polar orthorhombic (Pca21) HfO2 with Si on 6.25% of the cation sites, (111) film at +1% biaxial strain, one quasi-random Hf30Si2O64 cell
functional: r²SCAN+rVV10
effective coordination number of Si: 5.2
average length of bonds to Si: 1.799 Å
effective coordination number of Hf: 6.3
average length of bonds to Hf: 2.116 Å
effective coordination number of O: 3.1
average length of bonds to O: 2.081 Å

polar orthorhombic Hf0.5Zr0.5O2 (space group 29) with a cation-site Si fraction of 6.25%, (001) film at -3% biaxial strain, one quasi-random Hf15Zr15Si2O64 cell
functional: r²SCAN+rVV10
effective coordination number of Si: 4.6
average length of bonds to Si: 1.740 Å
effective coordination number of Hf: 6.7
average length of bonds to Hf: 2.109 Å
effective coordination number of Zr: 6.6
average length of bonds to Zr: 2.122 Å

tetragonal (P42/nmc) HfO2 doped with 12.5 cation% Si clustered on neighboring cation sites, stress-free, Hf28Si4O64 cell
functional: r²SCAN+rVV10
remark: the tetragonal cell is distorted, and is tetragonal only on average
effective coordination number of Si: 4.6
average length of bonds to Si: 1.710 Å
effective coordination number of Hf: 6.6
average length of bonds to Hf: 2.127 Å
effective coordination number of O: 2.9
average length of bonds to O: 2.028 Å